## tetragonal Ga$_{2}$TeSe$_{4}$ in I4/m
r2SCAN+rVV10 results
rms displacement along one axis at 0 K (Ga): 0.045 Å
rms displacement along one axis at 0 K (Te): 0.041 Å
rms displacement along one axis at 0 K (Se): 0.044 Å

## monoclinic PrSO$_{4}$Cl in P2$_{1}$/c
r²SCAN results
rms displacement along one axis at 0 K (Pr): 0.035 Å
rms displacement along one axis at 0 K (S): 0.041 Å
rms displacement along one axis at 0 K (Cl): 0.054 Å
rms displacement along one axis at 0 K (O): 0.063 Å

## B1 GaN
r²SCAN results
rms displacement along one axis at 0 K (Ga): 0.036 Å
rms displacement along one axis at 0 K (N): 0.054 Å

## monoclinic EuOHI in C2/m
r²SCAN results
rms displacement along one axis at 0 K (Eu): 0.042 Å
rms displacement along one axis at 0 K (O): 0.067 Å
rms displacement along one axis at 0 K (H): 0.155 Å
rms displacement along one axis at 0 K (I): 0.047 Å

## huntite-type LaFe$_{3}$B$_{4}$O$_{12}$
r2SCAN+U results
rms displacement along one axis at 0 K (La): 0.037 Å
rms displacement along one axis at 0 K (Fe): 0.039 Å
rms displacement along one axis at 0 K (B): 0.052 Å
rms displacement along one axis at 0 K (O): 0.057 Å

## tetragonal ZrOTe in P4/nmm
r2SCAN+rVV10 results
rms displacement along one axis at 0 K (Zr): 0.035 Å
rms displacement along one axis at 0 K (O): 0.052 Å
rms displacement along one axis at 0 K (Te): 0.037 Å

## monoclinic Bi₂IrO₆ in Pc
r²SCAN results
rms displacement along one axis at 0 K (Bi): 0.032 Å
rms displacement along one axis at 0 K (Ir): 0.026 Å
rms displacement along one axis at 0 K (O): 0.059 Å

## monoclinic Y$_{5}$Gd$_{11}$O$_{24}$ in C2
r²SCAN results
rms displacement along one axis at 0 K (Gd): 0.030 Å
rms displacement along one axis at 0 K (Y): 0.035 Å
rms displacement along one axis at 0 K (O): 0.055 Å

## monoclinic NaGeO$_{5}$As in C2/c
r²SCAN results
rms displacement along one axis at 0 K (Na): 0.064 Å
rms displacement along one axis at 0 K (Ge): 0.034 Å
rms displacement along one axis at 0 K (As): 0.033 Å
rms displacement along one axis at 0 K (O): 0.055 Å

## hexagonal Zr$_{2}$Ge in P$\bar{6}$2m
r²SCAN results
rms displacement along one axis at 0 K (Zr): 0.035 Å
rms displacement along one axis at 0 K (Ge): 0.039 Å

## CaCu5-type Fe$_{5}$Y in P6/mmm
r²SCAN results
rms displacement along one axis at 0 K (Y): 0.039 Å
rms displacement along one axis at 0 K (Fe): 0.044 Å

## tetragonal Al$_{2}$CTe in I$\bar{4}$2d
r²SCAN results
rms displacement along one axis at 0 K (Al): 0.050 Å
rms displacement along one axis at 0 K (C): 0.054 Å
rms displacement along one axis at 0 K (Te): 0.035 Å

## MgHgZn2S4 in I-42m
r²SCAN results
rms displacement along one axis at 0 K (Mg): 0.059 Å
rms displacement along one axis at 0 K (Hg): 0.043 Å
rms displacement along one axis at 0 K (Zn): 0.049 Å
rms displacement along one axis at 0 K (S): 0.051 Å

## cubic Sc$_{4}$Au$_{3}$LaO$_{12}$ in Im$\bar{3}$
r²SCAN results
rms displacement along one axis at 0 K (La): 0.033 Å
rms displacement along one axis at 0 K (Au): 0.027 Å
rms displacement along one axis at 0 K (Sc): 0.040 Å
rms displacement along one axis at 0 K (O): 0.053 Å

## tetragonal Pb$_{2}$KBr$_{5}$ in I4/mcm
r2SCAN+rVV10 results
rms displacement along one axis at 0 K (K): 0.074 Å
rms displacement along one axis at 0 K (Pb): 0.043 Å
rms displacement along one axis at 0 K (Br): 0.053 Å

## trigonal PtCaGeO$_{6}$ in P$\bar{3}$1c
r²SCAN results
rms displacement along one axis at 0 K (Ca): 0.048 Å
rms displacement along one axis at 0 K (Pt): 0.027 Å
rms displacement along one axis at 0 K (Ge): 0.036 Å
rms displacement along one axis at 0 K (O): 0.055 Å

## rhombohedral Cu$_{3}$K$_{3}$P$_{2}$ in R$\bar{3}$m
r²SCAN results
rms displacement along one axis at 0 K (K): 0.067 Å
rms displacement along one axis at 0 K (Cu): 0.054 Å
rms displacement along one axis at 0 K (P): 0.056 Å

## rhombohedral Sr$_{7}$SnB$_{6}$O$_{18}$ in R$\bar{3}$
r²SCAN results
rms displacement along one axis at 0 K (Sr): 0.042 Å
rms displacement along one axis at 0 K (Sn): 0.031 Å
rms displacement along one axis at 0 K (B): 0.054 Å
rms displacement along one axis at 0 K (O): 0.061 Å

## tetragonal SnBeCu$_{2}$Se$_{4}$ in I$\bar{4}$
r²SCAN results
rms displacement along one axis at 0 K (Cu): 0.053 Å
rms displacement along one axis at 0 K (Be): 0.071 Å
rms displacement along one axis at 0 K (Sn): 0.038 Å
rms displacement along one axis at 0 K (Se): 0.042 Å

## rhombohedral UCa$_{3}$O$_{6}$ in R$\bar{3}$
r²SCAN results
rms displacement along one axis at 0 K (Ca): 0.046 Å
rms displacement along one axis at 0 K (U): 0.026 Å
rms displacement along one axis at 0 K (O): 0.059 Å

## Sr2HfSnO6 in P21/c
r²SCAN results
rms displacement along one axis at 0 K (Sr): 0.041 Å
rms displacement along one axis at 0 K (Hf): 0.027 Å
rms displacement along one axis at 0 K (Sn): 0.028 Å
rms displacement along one axis at 0 K (O): 0.058 Å

## RuSn2 in I4/mcm
r²SCAN results
rms displacement along one axis at 0 K (Ru): 0.039 Å
rms displacement along one axis at 0 K (Sn): 0.036 Å

## orthorhombic VSr$_{2}$S$_{4}$ in Pnn2
r2SCAN+rVV10 results
rms displacement along one axis at 0 K (Sr): 0.050 Å
rms displacement along one axis at 0 K (V): 0.045 Å
rms displacement along one axis at 0 K (S): 0.057 Å

## trigonal NbCaSbO$_{6}$ in P$\bar{3}$1c
r²SCAN results
rms displacement along one axis at 0 K (Ca): 0.050 Å
rms displacement along one axis at 0 K (Nb): 0.037 Å
rms displacement along one axis at 0 K (Sb): 0.032 Å
rms displacement along one axis at 0 K (O): 0.056 Å